Simulation summary

Compound; Symmetry; Functional; Result
LiTaF6; Fm-3m; GGA-PBEsol; static dielectric constant ε0 6.0
AlB3Sb3As; Pm; r²SCAN; "unit-cell edge length a 6.274 Å; b 3.741 Å; cell parameter along the c axis 6.635 Å; D_calc 5.327 g/cm³; mean nearest-neighbour (NN) spacing 2.253 Å; cell angle beta (conventional cell) 90.18 deg"